Simulation summary

orthorhombic BaCaMg4P4 (space group Cmme, no. 67) / r2SCAN meta-GGA / electron effective mass: 0.31 m_e
trigonal Mn8MoW3 (space group P3m1, no. 156) / MACE-MPA-0 (machine-learned potential) / bulk modulus: 220 GPa